We ran hybrid DFT (HSE06) on a-Ga$_{2}$O$_{3}$ with interstitial H (site with 1 Ga neighbours, averaged over 15 sites) (remark: a learned potential made the glass; not checked against measurements; in r2SCAN it would probably ionise first at some sites) and found that its min. hopping barrier (single hop), H moving among metals, charge state -1 is 0.76 eV. When Ta (Im$\bar{3}$m, #229) ([110] tensile deformation with full transverse and shear relaxation) is calculated with DFT (r2SCAN), the d(Ta–Ta) (most elongated Ta–Ta bond, tensile strain ε = 0%) is 2.860 Å, the d(Ta–Ta) (most elongated Ta–Ta bond, tensile strain ε = 1%) is 2.875 Å, the d(Ta–Ta) (most elongated Ta–Ta bond, tensile strain ε = 2.5%) is 2.898 Å, the d(Ta–Ta) (most elongated Ta–Ta bond, tensile strain ε = 5%) is 2.936 Å and the d(Ta–Ta) (most elongated Ta–Ta bond, tensile strain ε = 7.5%) is 2.970 Å. When the Cu_Al-N_i pair in Al (Fm$\bar{3}$m, #225) (cell with 108 lattice sites, defect–defect distance 4.36 Å, 1 bridging host atom, N 4-fold coordinated to Al) is calculated with RPBE on rescaled r2SCAN geometries (remark: not checked against measurements; takes r2SCAN's k-mesh correction, which is too large for this functional; may not be converged with the k-mesh), the E$_{bind}$ (> 0 attractive, < 0 repulsive) is 0.026 eV. We ran r2SCAN-D4//ωB97X-D3(BJ) on the electron-attachment-induced fragmentation of vapor-phase AuF$_{2}$ into AuF⁻ and neutral F (remark: not checked against measurements; includes a large, rough spin-orbit shift) and found that its minimum energy thermochemically required for the reaction at 0 K is 1.26 eV. We ran HSE06 + Boltzmann transport with a constant relaxation time on Ca3TlN (Pm-3m) (r2SCAN structure) (remark: the same calculation in r2SCAN missed its lab check on Hall coefficients for a constant mean free path; the mean Hall coefficient's sign depends on the scattering that is assumed) and found that its weak-field ordinary Hall coefficient at 295 K is 2.02 ×10⁻¹⁰ m³/C. We ran DD-RSH-CAM on a Zn interstitial defect (Zn$_\text{i}$) in cubic Dy$_{2}$O$_{3}$ (remark: a lower state may be missing; this method missed its lab check) and found that its highest stable charge state is 2 e and its lowest stable charge state is -2 e. We ran HSE06 on r2SCAN geometries on an O atom (bonded to 2 In and 2 Zn; 2.90 Å from the defect) at interstitial H (charge -1; as a hydroxyl; nearest metals Zn at 2.3 Å, Zn at 2.5 Å, In at 2.6 Å, In at 2.6 Å and In at 2.9 Å) in In-Ga-Zn oxide (amorphous, 3:1:2 metal atomic ratio) (remark: such values missed their lab check; a learned potential made the glass; it may ionize in a larger cell; metals trap two of the electrons, and in HSE06 such forms are almost never as stable as charge +1) and found that its NQCC C_Q for ¹⁷O is -2.11 MHz. We ran r2SCAN+rVV10 on layered hexagonal (held flat) Al0.67Sc0.33N with In on 4.17% of the cation sites (stress-free, one quasi-random Al30Sc16In2N48 cell) (remark: the same calculation in HSE06 missed its lab check) and found that its calculated band-gap energy (counting any defect levels) is 1.99 eV. When the conversion of surface-bound N(CH$_{3}$)$_{2}$ and N$_{2}$H$_{4}$ into surface-bound HN(CH$_{3}$)$_{2}$ and NH$_{2}$NH on Mo(110) is calculated with rev-vdW-DF2, the r(N···H) of the scissile bond in the transition structure is 1.22 Å, the transition-state N–H distance for the bond being formed is 1.38 Å, the ν$_{imag}$ of the transition state (magnitude, slab frozen) is 823 cm-1, the Bader charge on the adsorbate in the transition state (net) is -0.53 e and the ZPVE correction to the forward barrier height is -0.11 eV. When the gas-phase dissociative ionization e⁻ + Ni(CO)(CNMe) → Ni(CNMe) + CO⁺ + 2 e⁻ (CNMe: methyl isocyanide) is calculated with B2GP-PLYP-D3(BJ)//ωB97X-D3(BJ) (remark: not checked against measurements), the minimum energy thermochemically required for the reaction at 0 K is 16.50 eV. We ran r2SCAN molecular dynamics on the recoil ejection of Si(OH) from the surface of (0001) surface of β-Si$_{3}$N$_{4}$ bearing 6.0 OH and 6.0 NH per nm² (1.50 nm² cell, 0 K, one simulation of a 22.09 eV kick along the outward normal to the whole Si(OH) unit, which is anchored by 3 Si-N bonds and whose Si sits 1.31 Å below the top atom) and found that its Si(OH) height at 5.58 fs relative to its initial position is 0.530 Å, its Si(OH) height at 11.2 fs relative to its initial position is 1.02 Å, its Si(OH) height at 17.85 fs relative to its initial position is 1.52 Å, its Si(OH) height at 26.11 fs relative to its initial position is 2.04 Å, its Si(OH) height at 35.83 fs relative to its initial position is 2.54 Å and its Si(OH) height at 47.36 fs relative to its initial position is 3.05 Å. We ran HSEsol on the O self-interstitial adjacent to a H interstitial defect (O$_\text{i}$–H$_\text{i}$) in alpha-quartz SiO$_{2}$ (P3$_{2}$21, #154) (minimum-energy configuration at every charge state) (remark: the supercell may bias an open shell's anisotropy; not checked against measurements) and found that its lowest eigenvalue of the elastic dipole tensor in charge state 0 (positive for lattice expansion) is 2.0 eV, its P$_{2}$ (q = 0), elastic dipole tensor eigenvalue with P$_{1}$ ≤ P$_{2}$ ≤ P$_{3}$ (positive for expansion) is 4.0 eV and its highest principal component of the elastic dipole tensor, P$_{max}$ (charge state 0, positive for expansion of the host) is 5.7 eV.